Formula  Case  Theory  Remark  Result
freestanding ZrO₂ membrane with (101) faces and 8 cation layers, derived from the polar oIII polymorph (Pca2_1)  polar along c, each face carrying 4 H₂O per 37 Å² surface cell  r2SCAN+rVV10  not checked against measurements; includes the effect of the field from its faces' net charge; it may have no barrier to the lower form; only metastable  excess energy per surface area (mean of both faces, relative to the crystal and free H2O at 0 K) -0.316 J/m²; energy relative to the bulk monoclinic (P21/c) phase and free H2O at 0 K -56.7 meV per cation; energy above the lowest structure found for this film 53 meV per cation
freestanding HfO₂ membrane with (101) faces and 8 cation layers, derived from the polar oIII polymorph (Pca2_1)  polar axis c, with 1 × (O²⁻ added on the positive face and O²⁻ taken off on the negative face) per 36 Å² cell  HSE06 on r2SCAN+rVV10 geometries  not checked against measurements; includes the effect of the field from its faces' net charge  excess energy per surface area (mean of both faces, relative to the crystal) 1.870 J/m²; energy relative to the bulk monoclinic (P21/c) phase 603.5 meV per cation; energy change from the bare film (per pair of charges put on the faces, negative if favorable) -0.241 eV
freestanding Hf₀.₅Zr₀.₅O₂ membrane with (011) faces and 8 cation layers, derived from the polar oIII polymorph (Pca2_1)  c as the polar axis, Hf layers alternating with Zr layers, 37 Å² surface cell with 2 H⁺ bound to the negative side and 2 OH⁻ to the positive side  LDA on r2SCAN+rVV10 geometries  not checked against measurements; includes the effect of the field from its faces' net charge  excess energy per surface area (mean of both faces, relative to the crystal and free H2O at 0 K) 0.977 J/m²; energy relative to the bulk monoclinic (P21/c) phase and free H2O at 0 K 329.1 meV per cation